Calculated properties

Within DFT-HSE06, Li5Cu(PO4)2 (Pm) is found to have a volume per atom of 9.9 Å³ per atom.
The (112̄0) surface of Mg₄HgS₅ (R3m, rhombohedral) was studied in r²SCAN+rVV10, where its ionization energy equals 6.03 eV.
Within DFT-HSE06, Al₂MoO₆ (P4₂/mnm, tetragonal) is found to have a computed min. direct gap of 2.21 eV and a computed fundamental gap including spin–orbit effects of 2.21 eV.
InAlO3 (P63/mmc) was studied in a calculation of effective masses (r²SCAN on HSE06's structure, without spin-orbit coupling), where its vertical energy spacing from the valence band edge to the next band below equals 0.52 eV.
Within r²SCAN+rVV10, Ba₂LaBiO₆ (C2/m, monoclinic) is found to have a heat of formation of -2.67 eV per atom.
Within DFT-PBEsol, SrCa₃O₄ (Cmmm, orthorhombic) is found to have a heat of formation of -2.96 eV per atom.
YCrTeO6 (P-31c) was studied in DFT-HSE06, where its thermal-conductivity-weighted median phonon mean free path at 300 K from HSE06 BTE calculations equals 53.9 nm and its HSE06-BTE ratio of four-phonon to total scattering for heat-conducting modes at T = 300 K equals 2.8 %.
Within Kwant, on bands from HSE06 with spin-orbit coupling, K₂PbO₂ (P1̄, triclinic) (remark: or less) is found to have a peak forward tunneling current density of -6 log₁₀ of A/cm².